First-principles data

## bare bixbyite-type In2O3(111), top In atom (originally bonded to 5 O) carrying 3 hfac (the surface has 3 H on its O atoms), 1.78 nm² cell
r2SCAN+rVV10 results
remark: a state may be metastable; crowded by its periodic images
Bader charge of the In atom: 2.04 e
total Bader charge of the ligands: -2.49 e
outward displacement of the In atom: 1.19 Å
length of the In atom's shortest bond to the surface: 2.08 Å
number of the In atom's remaining bonds to the surface: 3

## (01-12) surface of InF3, top In atom (originally bonded to 6 F) carrying 2 OCH3 (the surface has 2 F fewer), 1.17 nm² cell
r2SCAN+rVV10 results
Bader charge of the In atom: 2.16 e
total Bader charge of the ligands: -1.23 e
outward displacement of the In atom: 0.01 Å
length of the In atom's shortest bond to the surface: 2.08 Å
number of the In atom's remaining bonds to the surface: 4

## ceria (ceric oxide), In incorporated on the Ce sublattice
r2SCAN results
remark: this charge state isn't settled
Bader charge of the In atom (defect charge +3): 2.03 e